DFT results

tetragonal FeCoIr2Be2Si2 in P-4m2, tetragonal by DFT-r2SCAN → Fe 3d partial density of states at the Fermi level per eV per Fe atom 0.29, Co 3d partial density of states at the Fermi level per eV per Co atom 0.41, Ir 5d partial density of states at the Fermi level per eV per Ir atom 0.14, Si 3p partial density of states at the Fermi level per eV per Si atom 0.059
hexagonal Mg4RuPtSi2 in P-6m2, hexagonal by DFT-r2SCAN → Ru 4d partial density of states at the Fermi level per eV per Ru atom 0.45, Pt 5d partial density of states at the Fermi level per eV per Pt atom 0.088, Si 3p partial density of states at the Fermi level per eV per Si atom 0.26
Mg3ZnBi in P21/m by DFT-r2SCAN → Zn 3d partial density of states at the Fermi level per eV per Zn atom 0.005, Bi 6s partial density of states at the Fermi level per eV per Bi atom 0.013, Bi 6p partial density of states at the Fermi level per eV per Bi atom 0.22
Mg15Sn in P-6m2 by DFT-r2SCAN → Sn 5s partial density of states at the Fermi level per eV per Sn atom 0.048, Sn 5p partial density of states at the Fermi level per eV per Sn atom 0.58
orthorhombic SrNiIn3 in Pnma, orthorhombic by DFT-r2SCAN → Sr 4d partial density of states at the Fermi level per eV per Sr atom 0.37, Ni 3d partial density of states at the Fermi level per eV per Ni atom 0.43, In 5s partial density of states at the Fermi level per eV per In atom 0.043, In 5p partial density of states at the Fermi level per eV per In atom 0.30
orthorhombic SrCa2Rh in Cmcm, orthorhombic by DFT-r2SCAN → Sr 4d partial density of states at the Fermi level per eV per Sr atom 0.63, Ca 3d partial density of states at the Fermi level per eV per Ca atom 0.36, Rh 4d partial density of states at the Fermi level per eV per Rh atom 0.29
orthorhombic Y2Ni3P in Fmmm, orthorhombic by DFT-r2SCAN → Y 4d partial density of states at the Fermi level per eV per Y atom 0.42, Ni 3d partial density of states at the Fermi level per eV per Ni atom 0.40, P 3p partial density of states at the Fermi level per eV per P atom 0.26
tetragonal Ca2Au3Zn4Ge in P-4m2, tetragonal by DFT-r2SCAN → Ca 3d partial density of states at the Fermi level per eV per Ca atom 0.50, Au 5d partial density of states at the Fermi level per eV per Au atom 0.063, Zn 3d partial density of states at the Fermi level per eV per Zn atom 0.007, Ge 4s partial density of states at the Fermi level per eV per Ge atom 0.041, Ge 4p partial density of states at the Fermi level per eV per Ge atom 0.44
rhombohedral Sc8AsSe3S4 in R-3m, rhombohedral by DFT-r2SCAN → Sc 3d partial density of states at the Fermi level per eV per Sc atom 0.87, As 4s partial density of states at the Fermi level per eV per As atom 0.004, As 4p partial density of states at the Fermi level per eV per As atom 0.087, Se 4p partial density of states at the Fermi level per eV per Se atom 0.080, S 3p partial density of states at the Fermi level per eV per S atom 0.043
monoclinic Ba3Pd2As4 in C2/m, monoclinic by r2SCAN+rVV10 → Ba 5d partial density of states at the Fermi level per eV per Ba atom 0.22, Pd 4d partial density of states at the Fermi level per eV per Pd atom 0.32, As 4s partial density of states at the Fermi level per eV per As atom 0.017, As 4p partial density of states at the Fermi level per eV per As atom 0.44
tetragonal YMn2Ga5 in I4/mmm, tetragonal by DFT-r2SCAN → Y 4d partial density of states at the Fermi level per eV per Y atom 0.32, Mn 3d partial density of states at the Fermi level per eV per Mn atom 0.38, Ga 4s partial density of states at the Fermi level per eV per Ga atom 0.031, Ga 4p partial density of states at the Fermi level per eV per Ga atom 0.17
monoclinic La4Ni5Cu2 in P2/m, monoclinic by DFT-r2SCAN → La 5d partial density of states at the Fermi level per eV per La atom 0.46, La 4f partial density of states at the Fermi level per eV per La atom 0.058, Ni 3d partial density of states at the Fermi level per eV per Ni atom 0.35, Cu 3d partial density of states at the Fermi level per eV per Cu atom 0.059